compound & space group & theory & result \\
\hline
Y3PtLi2 & P-3m1, no. 164 & SevenNet-0 (machine-learned potential) & shear modulus (Hill average) 14.03 GPa; Young's modulus (Hill average) 38.64 GPa; elastic constant C11 72.28 GPa; elastic constant C12 50.74 GPa; elastic constant C13 39.70 GPa; elastic constant C33 67.63 GPa \\
BeHgPbSe4 & I-4, no. 82 & PBEsol+D3(BJ) & volume 25 Å³ per atom \\